DFT results

* wurtzite GaN (space group P63mc), B on Ga's site next to Cd on Ga's site, charge 0, spin 1/2, about C1 symmetry, nucleus: Ga with 4 N at 1.94 to 2.00 Å, 3.28 Å from the atom with the most spin: r²SCAN on HSE06 geometries (remark: the isotropic part lacks core polarization; in a test radical the isotropic part was over 25% off the all-electron value) A_iso(⁶⁹Ga) -16.3 MHz, ⁶⁹Ga anisotropic hyperfine parameter b (A∥ = a + 2b) 0.49 MHz
* H2O2/Pt(111), clean surface, molecular adsorption, coverage 0.94 nm⁻²: r²SCAN+rVV10 (remark: at best metastable, as a reacted form is lower in r2SCAN+rVV10) net Bader charge of the adsorbate 0.05 e, ΔΦ -0.07 eV
* 4H-SiC, C_{i}-C_{i} pair, 4H polytype, charge +1, Cs symmetry, local vibrational mode: the highest of 4, shared by the defect's C and C: HSE06 at r²SCAN's lattice ν_harm 1713 cm^-1
* the reaction Al(CH3)3* + ZrBr4* → Al(CH3)3Br* + ZrBr3* on Al-terminated D023-ZrAl3(110): RPBE//rev-vdW-DF2 (remark: this method puts whole depositions too far uphill) energy of reaction with all species adsorbed separately 0.61 eV
* F_i in a-HfO2/a-SiO2 between TiN(001) electrodes (+1.7 O/nm²), 2.6 Å inside the electrode from interface 1 (with the amorphous HfO2), 8.6×10¹³ per cm²: LAK (remark: one site in one model; another form of the defect shifts it differently; only its sign was checked against measurements) electron barrier shift (positive for an increase in effective work function) 0.01 eV
* amorphous In-Zn oxide (In:Zn = 1:1), Zn atom (bonded to 4 O; 3.26 Å from the defect) at an O vacancy with one H 4.2 Å away (charge +1; as H on metal; the missing O was bonded to 3 In and 1 Zn; the metals nearest to the vacant site are In at 2.0 Å, In at 2.3 Å, In at 2.5 Å, Zn at 2.6 Å and Zn at 2.6 Å): r2SCAN meta-GGA (remark: such values missed their lab check; a learned potential made the glass) electric quadrupole interaction constant C_Q(⁶⁷Zn) -19.7 MHz, electric field gradient asymmetry parameter 0.52
* vapor-phase ligand metathesis of RhF6 with Al(C2H5)3 giving Rh(C2H5)F5 and Al(C2H5)2F: ωB97X-D3(BJ) (remark: a species has a lower, rearranged form; a species is a high-lying quartet, not what would really form) length of the new rhodium–carbon bond in the first reaction product 2.31 angstrom, Mayer bond order of the first product's new rhodium–carbon bond 0.56, Hirshfeld charge of Rh in the first product 0.84 e
* otherwise clean Ge(001)-2×1, reaction Cl* + H* → HCl(g) (recombinative desorption) at facing atoms of two dimer rows (Ge-Cl and Ge-H), 2.56 nm² cell: r²SCAN+rVV10 change in activation barrier due to zero-point energy -0.11 eV, difference in zero-point energy between the separated products and the reactant state (products minus reactant) -0.05 eV
* α-Al2O3 (space group R-3c), Ta on Al's site, net spin 1 μB at charge -3 and 0 μB at charge -4, in a metastable form at charge -3: r2SCAN meta-GGA (remark: one charge is never the lowest (negative U); an unsure charge correction; such barriers missed their lab check, and real ones can be far lower) classical e⁻ capture barrier (CCD curve crossing, q_initial = -3) 0.03 eV, nonradiative electron capture barrier in the Marcus approximation, charge state -3 before capture 0.03 eV
* P substituting on the Si site at the (211) twin interface in C11b-type MoSi2, one segregated atom for every 0.85 nm² of boundary: GGA-PBEsol (remark: not checked against measurements) lowest segregation energy, referenced to a substitutional site in bulk MoSi2 (negative values favour segregation) -0.34 eV
* amorphous InGaZnO_x (In/Ga/Zn molar ratio 1/3/2), O atom (bonded to 2 In and 2 Zn; 2.68 Å from the defect) at interstitial H (charge +1; as a hydroxyl; nearest metals Zn at 2.5 Å, Zn at 2.5 Å, In at 2.6 Å, In at 2.7 Å and In at 2.8 Å): r2SCAN meta-GGA (remark: such values missed their lab check; a learned potential made the glass) ¹⁷O C_Q -1.28 MHz, electric field gradient asymmetry parameter 0.55
* HfB2 (space group P6/mmm), molybdenum impurity atoms dissolved, rich limits from the elemental reference phases or the onset of spontaneous vacancy formation, neglecting secondary compound phases: optB86b-vdW on r²SCAN geometries (remark: not checked against measurements; may not be converged with the cell's size; this route is in doubt) Hf-rich equilibrium activation enthalpy of interstitial diffusion, with its most stable site as the zero of energy 12.38 eV, B-rich equilibrium activation enthalpy of interstitial diffusion, with its most stable site as the zero of energy 15.50 eV
* amorphous CaMgSi2O6, one Ar atom, at one cell's bottleneck, in a ring of 2 Mg, 4 Si and 6 O atoms, centred 1.27 Å from the nearest atom of the undisturbed glass, closest contact Ar to O 2.69 Å, at the transition state: r²SCAN+rVV10 (remark: a learned potential made the glass; bonds of the glass change; the top is approximate, as no saddle converged) highest harmonic normal-mode frequency of the gas species with the glass network fixed 250 cm^-1, ω_harm of the guest (2nd highest mode, fixed host) 160 cm^-1
* interstitial hydrogen close to the interface of o-HfO2(100) with amorphous SiO2, 4.0 Å inside o-HfO2 from interface #2, 1 O neighbours at charge +1, 3 Hf neighbours at charge -2: TASK (remark: one site in one model; the same calculation in HSE06 missed its lab check) thermodynamic transition level (+1/-1) with respect to the valence band maximum of orthorhombic HfO2 3.30 eV
* loss of H from Rh(CH2CHCH2)(CO)2* giving Rh(CH2CCH2)(CO)2* + H* on Si-terminated MnP-type RhSi(011), axes b < a < c, pre-dosed with 12.6 Si per nm², A = 1.58 nm²: optB88-vdW//rev-vdW-DF2 (remark: the same calculation in rev-vdW-DF2 missed its lab check on clean surfaces' barriers; the barrier may be too high, as the path starts above the reactants' lowest state; the search may have missed a lower arrangement of the layer) transition-state energy referenced to the vapour-phase reactant 0.02 eV, difference in gas-referenced transition-state energy between the covered and clean surfaces (covered − clean) 0.94 eV
* W(s) formation from W(C6H6)2(g) and 6 (CH3)2NNH2(g) with 6 CH3NCH2(g), 6 HCN(g) and 6 CH4(g) as by-products: ωB97M-V with measured sublimation enthalpies (remark: this method missed its lab check) reaction enthalpy ΔH at T = 298 K -0.26 eV
* the aqueous cleavage of the Ge-Ge bond of GeH(GeH3)(OH)-GeH3 (a cluster model of germanium) by F⁻ with NH4⁺, 3 further explicit waters, etchant at 1 mol/L, its parts already together, direct path with no adduct: PBE0-D3(BJ)/SMD//B3LYP-D4 (remark: this method missed its lab check) Gibbs energy change ΔG for forming the prereaction complex from the separated reactants at 25 °C 15.4 kJ mol⁻¹, Gibbs free energy of the first transition state (Ge-F bond formation and Ge-Ge bond cleavage) relative to the separated reactants at 25 °C 112.5 kJ mol⁻¹, ΔG_INT1 vs. separate reactants (broken bond, new group on the central atom, 25 °C) 110.5 kJ mol⁻¹, Gibbs free energy change at 25 °C from the separated reactants to the second intermediate, with the bond broken and a new group bonded to the central atom 119.8 kJ mol⁻¹, ΔG(separated reactants → H-transfer TS3) at 25 °C 128.8 kJ mol⁻¹, relative Gibbs energy of the post-reaction complex (25 °C, separated reactants as zero) 45.5 kJ mol⁻¹
* Ti2AlN (space group P63/mmc), Au_{Ti}: RPBE on r²SCAN geometries (remark: not checked against measurements) Au impurity formation energy, referenced to bulk Au and bulk Ti 2.62 eV
* HfZrO4 (space group Pc), interstitial N, net spin 0 μB at charge -1 and 1 μB at charge -2: HISS (remark: one charge is never the lowest (negative U); the host also self-traps holes; such values missed their lab check) classical (Franck-Condon) emission energy for radiative hole capture at charge -2 1.54 eV
* amorphous InGaZnO_x (In/Ga/Zn molar ratio 5/1/6), O atom (bonded to 2 In and 2 Zn; 2.94 Å from the defect) at an O vacancy holding one H (charge +1; as H on metal; the missing O was bonded to 2 In and 2 Zn; nearest metals In at 1.8 Å, In at 2.1 Å, Zn at 2.4 Å, Zn at 2.7 Å and Zn at 2.9 Å): HSE06 on r²SCAN geometries (remark: such values missed their lab check; a learned potential made the glass; includes a lasting rearrangement of the glass) ¹⁷O C_Q -2.08 MHz
* CuAu-ordered GaAlAs2 (space group P-4m2), K_{Al}, ordered phase of the alloy: DD-RSH-CAM zero-phonon transition energy for electron capture by the q = -1 defect 0.95 eV, reorganization energy for electron capture by the q = -1 defect 0.30 eV, ⟨ħω⟩ (e⁻ capture, initial q = -1) 16 meV, lower limit on the Huang–Rhys factor for electron capture by a center of charge -1 18.5, classical barrier for nonradiative electron capture in the -1 charge state 0.36 eV, emission peak energy for radiative electron capture in charge state -1 0.65 eV
* one Zr atom on free-standing single-layer h-BN with a tetravacancy (one N and its three neighbours) having 6 H-terminated rim atoms, one H each, at its landing site: r²SCAN+rVV10 Bader partial charge of zirconium 0.39 e, Hirshfeld spin moment of Zr 3.08 μ_B, total magnetization 4 μ_B, shortest Zr–N distance d_min 2.50 angstrom, shortest Zr–B distance d_min 2.57 angstrom
* Rh (space group Fm-3m), randomly distributed Ga_Rh substitutional defects, N_defects/N_sites = 12.0/100, static ions, directional average: PBEsol + Kubo-Greenwood residual resistivity ρ0 41.1 μΩ·cm, concentration-normalised residual resistivity of the defects 3.4 μΩ cm per % of sites
* P on Si's site with added H near the interface of SiO2 on Si(001) (model 3), 0.3 Å into the Si from interface 1: HISS (remark: one site in one model; one charge is only metastable; the passivant doesn't stay bonded at the defect; the same calculation in HSE06 missed its lab check) (+2/+1) charge transition level above the Si VBM -0.12 eV, (+2/0) charge transition level above the Si VBM -0.37 eV, (+1/0) charge transition level above the Si VBM -0.61 eV